DFT results

1. hydroxylated monoclinic ZrO₂ (-111) surface with a bridging OH density of 4.5 nm⁻², reaction MoCl5 → MoCl4* + Cl* at a full inhibitor layer of acetylacetone (enol) (bound by Hacac + OH* → C5H7O2* + H2O; 3.0 per nm²), surface cell area 1.33 nm², p = 10 Pa: transition-state theory on optB88-vdW//r²SCAN+rVV10 (remark: not checked against measurements; from a constrained structure, not a true saddle; the adsorbed precursor is ionized, so this holds only at about one per cell; the inhibitors move aside, over an unknown barrier; the top may be a constrained point on the way into the layer; with estimated vibrations) log10(k/s⁻¹) from the adsorbed state at 400 °C -1.1
2. clean TiN(100) surface, reaction [C4H11Si]* + Ru(tmm)(CO)3 → [C4H11Si]Ru(tmm)(CO)2* + CO (Ru(tmm)(CO)3 = tricarbonyl(trimethylenemethane)ruthenium) at a full inhibitor layer of butylsilane (bound by SiH3(nBu) → SiC4H11* + ½ H2; 5.6 per nm²), less one molecule per cell,, surface cell area 1.78 nm², p = 10 Pa: transition-state theory on optB88-vdW//r²SCAN+rVV10 (remark: not checked against measurements; from a constrained structure, not a true saddle; with estimated vibrations) log10(k/s⁻¹) from the adsorbed state at 250 °C -33.8
3. pristine Ru(0001), reaction [C7H8N]* + Ru(tmm)(CO)3 → [C7H8N]Ru(tmm)(CO)2* + CO (Ru(tmm)(CO)3 = tricarbonyl(trimethylenemethane)ruthenium) at a full inhibitor layer of p-toluidine (bound by toluidine → C7H8N* + ½ H2; 1.9 per nm²), surface cell area 1.57 nm², p = 10 Pa: transition-state theory on optB88-vdW//r²SCAN+rVV10 (remark: not checked against measurements; an unconfirmed saddle; with estimated vibrations) log10(net TOF / s⁻¹) at 150 °C, without competing reactions -11.1, log10(net TOF / s⁻¹) at 250 °C, without competing reactions -9.2, log10(net TOF / s⁻¹) at 350 °C, without competing reactions -7.9
4. methylated amorphous SiO2 (a model of SiOCH), with 2.8 Si-CH3 and 1.4 OH per nm², carrying the product of O-H* + Ru(EtCp)(NC4H4) → O-Ru(EtCp)* + pyrrole, reaction Ru(EtCp)* + H2 → RuH(EtCp)* + H* (with that H on an atom that held the fragment), simulation cell cross-section 1.45 nm²: r²SCAN+rVV10 (remark: not checked against measurements; one patch of a glass that a learned potential made; the reference surface relaxed to a lower form; the slab may have a lower form) transition-state energy relative to the adsorbed state 1.07 eV, TS energy relative to separated reactants 0.48 eV, adsorbed-product state energy with respect to the isolated reactants 0.40 eV
5. pristine W(110), reaction SiH3(NSi2H6) → SiH3* + NSi2H6* at a full inhibitor layer of butanethiol (bound by BuSH → C4H9S* + ½ H2; 6.1 per nm²), less one molecule per cell,, surface cell area 1.48 nm², p = 10 Pa: transition-state theory on optB88-vdW//r²SCAN+rVV10 (remark: not checked against measurements; from a constrained structure, not a true saddle; other bonds change too; the inhibitors move aside, over an unknown barrier; the reference layer relaxed to a lower form; the top may be a constrained point on the way into the layer; with estimated vibrations) log10(net TOF / s⁻¹) at 150 °C, without competing reactions -4.0, log10(net TOF / s⁻¹) at 250 °C, without competing reactions -3.3, log10(net TOF / s⁻¹) at 350 °C, without competing reactions -4.1
6. disordered RuO₂ layer on Ru(0001), with 3.8 OH per nm² (a model of ruthenium's native oxide), isopropoxodimethylaluminium adsorbed, surface cell area 1.57 nm², p = 10 Pa: transition-state theory on optB88-vdW//r²SCAN+rVV10 (remark: not checked against measurements; a lower, reacted state exists; its electronic state is in doubt; one patch of a glass that a learned potential made; the adsorbed molecule has a nearly broken bond; the reference surface relaxed to a lower form) lg θ_eq for molecular adsorption at 250 °C, with no reactions considered 0.0
7. non-crystalline Ta₂O₅ with 4.7 surface OH groups per square nanometer, reaction [C4H10O3P]* + Ru(tmm)(CO)3 → [C4H10O3P]Ru(tmm)(CO)2* + CO (Ru(tmm)(CO)3 = tricarbonyl(trimethylenemethane)ruthenium) at a full inhibitor layer of butylphosphonic acid (bound by BuPO3H2 + OH* → PC4H10O3* + H2O; 4.7 per nm²), surface cell area 1.27 nm², p = 10 Pa: transition-state theory on rev-vdW-DF2//r²SCAN+rVV10 (remark: not checked against measurements; a higher saddle may lie on the way; from a constrained structure, not a true saddle; one patch of a glass that a learned potential made; the slab has a lower form; with estimated vibrations) Arrhenius activation energy of the reaction from the adsorbed state at 250 °C 2.92 eV, log10(k/s⁻¹) from the adsorbed state at 250 °C -15.4, log10(k_rev/s⁻¹) at 250 °C 10.0, base-10 logarithm of the reactive sticking coefficient, 250 °C -29.8
8. 0.50 ML O/Mo(110) in the (2×1) phase (3-fold hollow sites), tricarbonyl(trimethylenemethane)ruthenium adsorbed, simulation cell cross-section 1.12 nm²: r²SCAN+rVV10 (remark: not checked against measurements; a lower, reacted state exists) adsorption energy of the intact molecule, negative when bound -1.01 eV
9. amorphous TiO₂ at 4.1 OH per nm² with surface O-MoOCl₃* formed via O-H* + MoOCl₄ → O-MoOCl₃* + HCl, H2 adsorbed, surface cell area 1.46 nm², p = 10 Pa: transition-state theory on r²SCAN+rVV10 (remark: not checked against measurements; one patch of a glass that a learned potential made) lg θ_eq for molecular adsorption at 250 °C, with no reactions considered -7.5
10. bare Cu(111), bis(2,4-dimethylpentadienyl)ruthenium adsorbed on a full inhibitor layer of aniline (bound by aniline → C6H6N* + ½ H2; 5.4 per nm²), 1.48 nm² cell: rev-vdW-DF2//r²SCAN+rVV10 (remark: not checked against measurements) adsorption energy of the intact molecule, negative when bound -0.46 eV
11. amorphous MoO₃ with 4.1 OH/nm² (model of the native oxide on Mo), reaction [C2H3O2]* + MoO2Cl2 → Cl* + [C2H3O2]MoO2Cl* at a full inhibitor layer of acetic acid (bound by AcOH + OH* → C2H3O2* + H2O; 4.1 per nm²), less one molecule per cell,, simulation cell cross-section 1.46 nm²: optB88-vdW//r²SCAN+rVV10 (remark: not checked against measurements; a structure isn't fully relaxed; one patch of a glass that a learned potential made; the reference layer relaxed to a lower form) adsorbed-product state energy with respect to the isolated reactants -0.80 eV
12. pristine Ir(111), reaction RuCp2 → Ru(C5H5)* + C5H5* (RuCp2 = bis(cyclopentadienyl)ruthenium), simulation cell cross-section 1.02 nm²: RPBE//r²SCAN+rVV10 (remark: r2SCAN+rVV10 missed its lab check on barriers; from a constrained structure, not a true saddle) TS energy relative to separated reactants 1.83 eV
13. clean NiSi(010) (Pnma setting, b the shortest axis), bis(ethylcyclopentadienyl)ruthenium adsorbed on a full inhibitor layer of butanethiol (bound by BuSH → C4H9S* + H*; 4.4 per nm²), simulation cell cross-section 1.13 nm²: transition-state theory on optB88-vdW//r²SCAN+rVV10 (remark: not checked against measurements; the slab has a lower form; with estimated vibrations) Arrhenius activation energy for molecular desorption (250 °C) 0.94 eV, log10 of the molecular desorption rate constant in s⁻¹ at 150 °C 7.0, log10 of the molecular desorption rate constant in s⁻¹ at 250 °C 9.1, log10 of the molecular desorption rate constant in s⁻¹ at 350 °C 10.6
14. Al₂O₃ (amorphous, 7.2 surface F per nm²), reaction F* + Hf(MeCp)2Me(OMe) → Me* + Hf(MeCp)2F(OMe) (Hf(MeCp)2Me(OMe) = methoxo(methyl)bis(methylcyclopentadienyl)hafnium), simulation cell cross-section 2.22 nm²: r²SCAN+rVV10 (remark: one patch of a glass that a learned potential made; other bonds change too; the slab has a lower form) C-Al distance of the bond formed in the reaction, in the product geometry 1.92 Å
15. non-crystalline HfO₂ with 6.7 surface OH groups per square nanometer, reaction O-H* + SiH3(nBu) → O-SiH2(nBu)* + H2 (SiH3(nBu) = butylsilane), simulation cell cross-section 1.19 nm²: rev-vdW-DF2//r²SCAN+rVV10 (remark: not checked against measurements; one patch of a glass that a learned potential made) adsorbed-product state energy with respect to the isolated reactants -1.24 eV, reaction energy between isolated reactants and isolated products -1.16 eV, reaction energy between isolated reactants and isolated products, surface annealed -1.28 eV, desorption energy of the gaseous by-product 0.08 eV
16. wurtzite CoO(0001) with 5.7 bridging OH per nm² (a model of cobalt's native oxide), reaction O-H* + HfCl4 → O-HfCl3* + HCl at a full inhibitor layer of 3-hexyne (bound by hexyne + H* → C6H11*; 2.8 per nm²), less one molecule per cell,, 1.40 nm² cell: HSE06-D3(BJ)//r²SCAN+rVV10 (remark: not checked against measurements; from a constrained structure, not a true saddle; the products lie above the transition state) TS energy relative to separated reactants -2.26 eV, ΔE_TS, inhibited minus uninhibited surface, each at its best site 0.45 eV